At the PBEsol ΔSCF on r²SCAN+rVV10 geometries level, an N atom (in C16H41HfN4; bonded to 2 C and Hf; N-C 1.46 Å, N-Hf 2.11 Å) of reacted Hf(NEt2)4 (turned into C16H41HfN4 (with H from the slab, on O)) on α-cristobalite SiO2(101) with 4.9 single silanols per nm² (coverage 0.61 per nm²) (remark: its lab check passed, but had no case like this; other products may be lower) shows a core-level N 1s binding energy (from the vacuum level of the adsorbate-free surface, calibrated to one measured line) of 402.19 eV. At the r²SCAN ΔSCF on r²SCAN+rVV10 geometries level, an N atom (bonded to 2 H and C, and to Si of the surface; donating an H bond to N) of intact adsorbed BuNH2 on amorphous Si3N4 with 4.3 NH2 and 4.3 NH per nm² (coverage 0.86 per nm²) (remark: its lab check passed, but had no case like this; one small patch, and a learned potential made the glass; the surface is metastable, as it has a lower form; a bond of the surface opens) shows a core-level N 1s binding energy (from the vacuum level of the adsorbate-free surface, calibrated to one measured line) of 405.44 eV, a core-level N 1s binding-energy shift (relative to the substrate's own line) of 4.42 eV, an initial-state part of the N 1s shift (relative to the substrate's own line) of 3.65 eV and a final-state (screening) part of the N 1s shift (relative to the substrate's own line) of 0.77 eV.